Q: What does HISS give for vacancy-ordered double perovskite Cs2HfBr6 (on the lattice of Cs2HfCl6)?
A: The calculated E_gap is 4.9 eV.

Q: What does DFT-HSE06 give for MnRh2Al3 (P4/mmm) (on the lattice of MnCo2Al3)?
A: The calculated E_gap is 0.0 eV.